Computed values

We ran rigid-ion Morse (force field) on Sn2TiSiO8 in Immm and found that its V/N is 10.6 Å³/atom.

We ran DFT (PBE) on a freestanding sheet of Ge2Sc2S5 in P-3m1 (1-layer) (remark: doubtful: it includes the strain energy of another functional's geometry) and found that its ΔHf is -1.13 eV atom⁻¹.

We ran SevenNet-0 (machine-learned potential) on the (110) surface of fcc Fe in Fm-3m (9.9 Å film) and found that its surface energy σ is 1.98 J/m². As measured, Fe (fcc, Fm-3m) has a mean surface energy of 2.2 J/m².

We ran PBE+D3(BJ) on silicon on the antimony site in GaSb (site fraction 1/16) (remark: doubtful: it includes the strain energy of another functional's geometry) and found that its substitutional energy is 0.53 eV.

When Sr2HfZrS2O4 in I4/m is calculated with DFT (LDA) (remark: doubtful), the orientationally averaged effective hole mass (harmonic average) is 3.443 m₀.

We ran r²SCAN+rVV10 on PdCo2IrSi8 in P2/m (remark: doubtful: it includes the strain energy of another functional's geometry) and found that its ΔE_mix vs. Cmmm PdCo3Si8 and Cmmm PdIr3Si8 is 11.95 meV atom⁻¹.

When a freestanding sheet of HfSnS2Se2 in P2/m (1-layer) is calculated with PBE+D3(BJ), the vacuum work function is 5.88 eV.

When the (010) surface of Mg2CdZnO4 in Amm2 (4.0 Å slab) is calculated with MACE-MPA-0 (machine-learned potential), the surface energy σ is 2.72 J/m².

When phosphorus on the nitrogen site (next to 2 Nb and 3 Ta) in TaNbN2 in P-6 (site fraction 1/18) is calculated with DFT (r2SCAN), the density of states within about 0.4 eV of the Fermi energy is 0.131 states/eV per atom.

We ran DFT (PBEsol) on the (010) surface of Mg3CdO4 in C2/m (4.6 Å slab) (remark: doubtful: the gap is so narrow that the bands may be crossed or inverted) and found that its calculated lowest direct band-gap energy E_dir is 0.063 eV.

We ran BLYP on La2AgCuSe4 in Pma2 and found that its orientationally averaged effective hole mass (harmonic average) is 0.809 m₀.

When WMoTe4 in Cm is calculated with PBE+D3(BJ), the V/N is 24.4 Å³/atom.